Q: What does r2SCAN give for Al9Ca2Pd3 in C2/c?
A: The Vzz(Ca) is -0.13 ×10²¹ V/m², the ηQ(Ca) is 0.89, the abs(CQ) for Ca is 0.123 MHz and the highest zero-field quadrupole resonance frequency of the Ca nuclei is 0.024 MHz.

Q: What does r2SCAN give for CuHf4Si in P4/mcc?
A: The Vzz(Hf) is 10.8 ×10²¹ V/m², the ηQ(Hf) is 0.30, the abs(CQ) for Hf is 881 MHz, the highest zero-field quadrupole resonance frequency of the Hf nuclei is 187 MHz, the Vzz(Cu) is 3.13 ×10²¹ V/m² and the ηQ(Cu) is 0.00.

Q: What does r2SCAN give for NbRh5Y2Zn2 in P4/mbm?
A: The Vzz(Zn) is -3.32 ×10²¹ V/m², the ηQ(Zn) is 0.41, the abs(CQ) for Zn is 9.78 MHz and the highest zero-field quadrupole resonance frequency of the Zn nuclei is 2.84 MHz.

Task: estimate the r2SCAN result for Co5Mn in P-62m.
Answer: Vzz(Mn) -0.78 ×10²¹ V/m², ηQ(Mn) 0.00, abs(CQ) for Mn 6.25 MHz and highest zero-field quadrupole resonance frequency of the Mn nuclei 1.87 MHz

Q: What does r2SCAN give for ScMgTi2N in P4/mmm?
A: The Vzz(N) is 0.63 ×10²¹ V/m², the ηQ(N) is 0.04, the abs(CQ) for N is 0.310 MHz and the highest zero-field quadrupole resonance frequency of the N nuclei is 0.236 MHz.

Task: estimate the r2SCAN+U result for MgCoCm2O6 in P21/c.
Answer: Vzz(Mg) -0.177 ×10²¹ V/m², ηQ(Mg) 0.93, abs(CQ) for Mg 0.851 MHz, highest zero-field quadrupole resonance frequency of the Mg nuclei 0.228 MHz, Vzz(Co) 14.3 ×10²¹ V/m² and ηQ(Co) 0.20

Q: What does r2SCAN give for IrRh3Sr2 in R-3m?
A: The Vzz(Sr) is 1.01 ×10²¹ V/m², the ηQ(Sr) is 0.00, the abs(CQ) for Sr is 7.43 MHz, the highest zero-field quadrupole resonance frequency of the Sr nuclei is 1.24 MHz, the Vzz(Rh) is -4.04 ×10²¹ V/m² and the ηQ(Rh) is 0.26.

Q: What does r2SCAN give for Sc3Ni2Ga3 in P-62m?
A: The Vzz(Sc) is 2.59 ×10²¹ V/m², the ηQ(Sc) is 0.42, the abs(CQ) for Sc is 13.8 MHz, the highest zero-field quadrupole resonance frequency of the Sc nuclei is 2.90 MHz, the Vzz(Ni) is 6.20 ×10²¹ V/m² and the ηQ(Ni) is 0.00.